Ca8Rh (Fm-3m), (111) surface, 19.1 Å film / DFT (LDA) / work function: 2.88 eV
SrCa₄Mg, (110) film, film thickness ~8 Å, plane indexed on the ordered lattice, La replacing the outermost Ca atoms / rMS-RPBEl / work function: 2.65 eV
Ba8Mg (I4/mmm), (101) surface, 9.0 Å film / DFT-HSE06 / work function: 2.30 eV
(101̄1)-oriented Ta₅Nb₂Co₆ surface (R3̄m, rhombohedral), 12.6 Å thick film / DFT-PBEsol / work function: 4.31 eV
PdNi, (11-20) film, ca. 8 Å thick / DFT-PBEsol / work function: 4.80 eV
(1 1 0)-oriented WIr₂Al surface (P4/mmm, tetragonal), 8.0 Å thick film / r²SCAN+SOC / work function: 4.89 eV
(112̄0)-oriented Ba₂NiZn surface (R3m, rhombohedral), 8.7 Å thick film / DFT-PBEsol / work function: 2.61 eV
(1 1 0)-oriented L21 UNi₂In surface, 6.8 Å thick film / DFT-PBEsol / work function: 3.22 eV
(1 0 1)-oriented Mg₄NbPd₅ surface (P4/mmm, tetragonal), 8.7 Å thick film / HSEsol / work function: 3.82 eV
Mg₂AuAg, (110) film, ca. 9 Å thick / HSEsol (remark: doubtful) / work function: 4.05 eV
(1 1 0)-oriented IrPt₈ surface (I4/mmm, tetragonal), 17.6 Å thick film / DFT-PBEsol / work function: 5.75 eV
Y₄C₂Te, (11-20) film, slab thickness of about 7 Å, surface indexed in the ordered cell / DFT (LDA) / work function: 3.11 eV